DFT results

Compound; Space group; Method; Computed band gap with spin-orbit coupling [eV]
Np2O2Br5; C2/m; r²SCAN+U; 0.00